PBEsol ΔSCF on r²SCAN geometries gives vanadium incorporated on the Si sublattice in sinoite (Si$_2$N$_2$O) (charge +1, atom: O with 1 Si at 1.65 Å and 1 V at 1.73 Å, 1.7 Å from the defect) (remark: such values missed their lab check) a core-level O 1s binding-energy shift (relative to the perfect crystal) of 0.30 eV.
DFT-LDA gives the polar Pca2₁ phase of ZrO$_2$ with 3.12 cat.% Y and 3.12 cat.% V (zero stress, single Zr$_{30}$YVO$_{64}$ SQS cell, homogeneous polarization switching with polar and spacer layers interchanged) (remark: the same calculation in r2SCAN+rVV10 missed its lab check; real films switch at far lower fields) an intrinsic coercive field from the path's steepest slope (forward) of 7.8 MV/cm and an intrinsic coercive field from the path's steepest slope (backward) of 8.2 MV/cm.
HSE gives a defect pair of Ge incorporated on the Si sublattice and C incorporated on the Si sublattice in beta-Si$_3$N$_4$ (most stable configuration of each charge state) (remark: the supercell may bias an open shell's anisotropy; not checked against measurements) a lowest principal value of the elastic dipole (positive if it expands the crystal) (charge -1, Fermi level at the valence band top) of -7.7 eV, a middle principal value of the elastic dipole (positive if it expands the crystal) (charge -1, Fermi level at the valence band top) of -3.8 eV and a highest principal value of the elastic dipole (positive if it expands the crystal) (charge -1, Fermi level at the valence band top) of 12.8 eV.
HSE06 (relaxed in HSE06) predicts that O at an interstitial site in amorphous In-Ga oxide (In:Ga = 1:1 at. ratio) (site in which it sits as a peroxide ion with charge 0, the two O atoms having In neighbours at 2.26, 2.31, 2.41 Å and at 2.16, 2.30 Å respectively, Fermi level at E$_{CBM}$, μ_O = ½E_tot(O$_2$)) (remark: a learned potential made the glass; not checked against measurements, and a related check on crystals missed; one site in one model) has a formation energy (charge 0) of 1.05 eV and a formation energy (charge -2) of -1.20 eV.
RPBE gives the CsCl-type IrAl(110) / 4 atomic planes of bcc Ta(110) / CsCl-type IrAl(110) junction (bottom/middle/top, surface cell ratio 4:6:4, ε$_{max}$ = 3.1%, in-plane rotation of close-packed rows between adjacent crystals 16° (lower interface), 16° (upper interface)) (remark: the same calculation in r2SCAN missed its lab check; an idealized interface) a work of adhesion (between the lower IrAl and the Ta) of 3.67 J/m².
HISS predicts that Ag incorporated on the Si sublattice in α-quartz SiO$_2$ (total magnetic moment 0 μB for q = -1 and 1 μB for q = -2) (remark: a lower electronic state was found; such values missed their lab check) has a vertical emission energy if radiative (electron capture at charge -1) of 2.08 eV, a vertical photoionization energy (electron release from charge -2) of 5.25 eV, a vertical emission energy if radiative (hole capture at charge -2) of 3.73 eV and a vertical photoionization energy (hole release from charge -1) of 6.89 eV.
LAK with a full core hole on r²SCAN geometries gives an O atom (neighbours Ga at 1.94 Å (which has 5 O), In at 2.20 Å (6 O), In at 2.22 Å (5 O), In at 2.46 Å (5 O); 1.55 Å from the defect) at an O vacancy (charge 0; the missing O was bonded to 2 In and 1 Ga; nearest metals Ga at 1.6 Å, In at 1.7 Å, In at 2.7 Å, In at 2.9 Å and Ga at 3.4 Å) in amorphous oxide of In and Ga in the atomic ratio 1:2 (broadening of 1 eV, energy axis shifted so the ZnO peak matches experiment) (remark: not checked against measurements; a learned potential made the glass) a peak cross-section of the O K-edge absorption (1st of 4 peaks) of 0.63 Mb, a peak cross-section of the O K-edge absorption (2nd of 4 peaks) of 0.79 Mb, a peak cross-section of the O K-edge absorption (3rd of 4 peaks) of 0.62 Mb and a peak cross-section of the O K-edge absorption (4th of 4 peaks) of 0.47 Mb.
r²SCAN predicts that an O atom (bonded to 2 In and 1 Ga; 3.65 Å from the defect) at an O vacancy (charge 0; the missing O was bonded to 1 In and 2 Ga; nearest metals Ga at 1.6 Å, In at 1.9 Å, Ga at 2.4 Å, Zn at 2.8 Å and In at 3.6 Å) in amorphous In-Ga-Zn-O (In:Ga:Zn = 1:2:1) (remark: not checked against measurements; a learned potential made the glass; with the core hole its sign may differ) has an initial-state O 1s binding-energy shift (relative to its element's mean in the defect-free film) of -0.33 eV and an initial-state O 1s binding-energy shift (relative to the same atom without the defect) of -0.16 eV.
harmonic transition-state theory on optB88-vdW//rev-vdW-DF2 gives the reaction Si3H8* → SiH3SiH2* + SiH3* on Si-terminated PtSi(011) (axes b < a < c) precovered with 6.3 Cl per nm² (1.58 nm² cell) (remark: the same calculation in rev-vdW-DF2 missed its lab check on clean surfaces' barriers; the surface itself rearranges) a log10 of the backward rate constant in s⁻¹ (300 °C, per site at unit coverages) of -1.3.
RPBE//r²SCAN+rVV10 gives the reaction Cd* + F* + Zn(C2H5)2(g) → Cd(C2H5)* + ZnF(C2H5)(g) at a top Cd atom (originally bonded to 7 F) on CdF$_2$(111) facet (1.50 nm² supercell) (remark: not checked against measurements; a state may be metastable) a reaction energy of the ligand's uptake of 0.85 eV.
r²SCAN ΔSCF on r²SCAN+rVV10 geometries gives a surface O atom (bonded to H and 2 La; 0.1 Å above the adsorbate-free surface's top heavy atom) beside the adsorbed product of the step O-Zr(NEtMe)3* + H2O → O-Zr(NEtMe)2(OH)* + HNEtMe (earlier: Zr(NEtMe)4 binds at O-H and loses NEtMe as HNEtMe) on hydroxylated hexagonal La2O3(0001), with 10.0 OH per nm² (coverage 0.83 per nm²) (remark: its lab check passed, but had no case like this; one of several forms of this termination; the surface is metastable, as it has a lower form; the substrate's O line converged slowly; the product may have lower forms; a little less sure, as it converged slowly) a core-level O 1s binding-energy shift (relative to the substrate's own line) of 2.31 eV and a final-state (screening) part of the O 1s shift (relative to the substrate's own line) of 1.40 eV.
r²SCAN on r²SCAN+rVV10 geometries predicts that a surface Co atom (bonded to 9 Co, and to W of the adsorbate; level with the adsorbate-free surface's top heavy atom; one of 2 alike) beside the adsorbed product of the step W(CO)5* → W(CO)4* + CO* (earlier: W(CO)6 dissociates at its bond to CO) on bare Co(0001) (coverage 1.19 per nm²) (remark: the product may have lower forms) has a Bader charge of Co (ground state) of -0.12 e, a Bader charge of Co (with the core hole, counting its charge) of -0.20 e, a local spin moment of Co (ground state) of 1.79 μB, a local spin moment of Co (with the core hole) of 0.45 μB and a range of the initial-state Co 2p3/2 shifts over the like atoms (highest less lowest) of 0.05 eV.
PBEsol on r²SCAN+rVV10 geometries predicts that a (111) superlattice of perovskite CaTiO3 and CaHfO3 (1 and 1 cation planes in turn, stress-free, space group P21/c, pseudocubic axes a ≤ b ≤ c) (remark: this method missed its lab check) has an optical permittivity along a of 5.20, an optical permittivity along b of 5.25 and an optical permittivity along c of 5.25.
r²SCAN + T-matrix and Boltzmann transport predicts that a Fe interstitial defect in zincblende BAs (defect charge +1, spin moment 3 μ$_B$, concentration 1·10²⁰ cm⁻³, neglecting scattering by free electrons and holes) (remark: this method missed its lab check on dopants that give free carriers; leaves out scattering by the defect's spin or reorientation; rough, as its electronic state depends on the k-points) has a lattice thermal conductivity at 300 K (free paths limited by boundaries to 20 nm) of 17.1 W/(m K), a lattice thermal conductivity at 300 K (free paths limited by boundaries to 100 nm) of 40.3 W/(m K) and a lattice thermal conductivity at 300 K (free paths limited by boundaries to 1000 nm) of 74.6 W/(m K).
GGA-PBEsol gives Si-site Ti at the commensurate WSi$_2$(110)/TaN(0001) heterointerface, with tetragonal WSi$_2$ and Ta-terminated TaN of WC type (one solute per 0.71 nm² of interface, lattice-matched at 4:9 surface cells with a 0.2° twist, mismatch strain of 3.1% and 2.3% taken up by TaN) (remark: the same calculation in r2SCAN missed its lab check; an idealized interface, with no sites tried inside the TaN; the conductor would break within itself first) a Rice-Wang change in the work of separation per solute atom (negative if embrittling) (solute on the TaN fracture surface) of 1.76 eV.
r²SCAN gives a defect pair of P incorporated on the Si sublattice and C on the Si site in 4H-SiC (P6$_3$mc) (most stable configuration of each charge state) (remark: not checked against measurements) a lowest principal value of the elastic dipole (positive if it expands the crystal) (charge +1, Fermi level at the valence band top) of -19.7 eV, a middle principal value of the elastic dipole (positive if it expands the crystal) (charge +1, Fermi level at the valence band top) of -16.6 eV and a highest principal value of the elastic dipole (positive if it expands the crystal) (charge +1, Fermi level at the valence band top) of -15.1 eV.
r²SCAN with semicore states gives an O atom (bonded to 3 Ga at 1.81 to 2.03 Å) in amorphous oxide of In and Ga in the atomic ratio 1:5 (no defects, quench #5) (remark: such values missed their lab check; a learned potential made the glass) a quadrupole coupling C_Q of ¹⁷O of 4.68 MHz.
DD-r²SCAN + one-dimensional multiphonon theory with HSE06 coupling predicts that Fe on Mg's site in MgO (Fm-3m) (net spin 4 μB at charge +2 and 5 μB at charge +1) (remark: from an extrapolated curve; other routes probably dominate; such values missed their lab check badly, and real capture can be far faster) has a direct multiphonon capture cross-section at 300 K (hole capture at charge +1) of 6.2e-22 cm².
r²SCAN predicts that an Al vacancy in the near-interface region of Si$_3$N$_4$ on polar-face Al$_{0.25}$Ga$_{0.75}$N (site 5.8 Å inside Al$_{0.25}$Ga$_{0.75}$N from interface 1, where the metal face (0001) of Al$_{0.25}$Ga$_{0.75}$N meets Si$_3$N$_4$, with 4 N nearest neighbours) (remark: one site in one model; a metastable level in HSE06; the defect moves or rebonds away from this site; the same calculation in HSE06 missed its lab check) has a transition level above valence band of Al0.25Ga0.75N (+3/+2) of 0.63 eV.
r²SCAN predicts that TiGe$_2$(001) (Fddd) (C54 structure, axes b < a < c, 17.5 Å slab, cut between atomic planes 2.19 Å apart, with Ti and Ge outermost on both sides, reconstructed in a cell of 5.04 × 8.63 Å, for the Ti atom 0.74 Å below the outermost atom) (remark: the slab may have begun to change phase, so it may depend on the thickness) has a Bader charge of 1.22 e and a shortest Ti-Ge distance of 2.557 Å.
r²SCAN+rVV10 with PBEsol's Born charges and ε∞ gives perovskite-type SrZrO$_3$ with 2 Ga on the Zr sublattice and 1 vacancy on the O sublattice per 8 formula units (lowest-energy arrangement found, fully relaxed cell, space group Amm2, pseudocubic a ≤ b ≤ c, monodomain at 0 K, strain held fixed) (remark: this method missed its lab check; the cell is polar, so this may be a frozen ferroelectric's response) a mean static permittivity of 31.6, a static permittivity along a of 30.6, a static permittivity along b of 30.6 and a static permittivity along c of 33.7.
r²SCAN+rVV10 gives an isolated slab with 6 metal-atom layers built from bulk ferroelectric Pca21 Hf$_{0.5}$Zr$_{0.5}$O$_2$ in the (001) orientation (P along c, Hf and Zr in alternate planes, 1×2 periodicity, 2 OH⁻ on the positive polar surface and 2 H⁺ on the negative polar surface, doping 2 Lu_Hf and 1 V_O per 53 Å², dopant sites in the top cation layer of the negative polar surface) (remark: not checked against measurements; sensitive to the arrangement of H; the k-mesh can miss a band edge; 4f levels left out) an ionisation energy (polarization's positive face) of 6.66 eV, an ionisation energy (polarization's negative face) of 5.64 eV, an electron affinity (polarization's positive face) of 2.72 eV, an electron affinity (polarization's negative face) of 1.71 eV and a computed band gap (counting any surface states) of 3.9 eV.
PBEsol on HSE06 geometries gives a defect pair of Ca incorporated on the Ga sublattice and Al incorporated on the Ga sublattice in wurtzite GaN (P6$_3$mc) (charge +1, spin 1, about C1 symmetry, nucleus: Ga with 4 N at 1.93 to 1.96 Å, 1.96 Å from the atom with the most spin) a quadrupole coupling eQVzz/h of ⁶⁹Ga of 13.8 MHz and a net spin on the atom (in its Voronoi cell) of -0.002 electrons.
G0W0@ωB97X-D3(BJ)//ωB97X-D3(BJ) gives gaseous GeMe3(acac) (name: (acetylacetonato)trimethylgermane) a binding energy of occupied level 7 (counted from the highest, with levels of like energy grouped) of 12.8 eV, a binding energy of occupied level 8 (counted from the highest, with levels of like energy grouped) of 13.2 eV, a binding energy of occupied level 9 (counted from the highest, with levels of like energy grouped) of 13.5 eV, a binding energy of occupied level 10 (counted from the highest, with levels of like energy grouped) of 13.6 eV, a binding energy of occupied level 11 (counted from the highest, with levels of like energy grouped) of 13.9 eV and a binding energy of occupied level 12 (counted from the highest, with levels of like energy grouped) of 14.3 eV.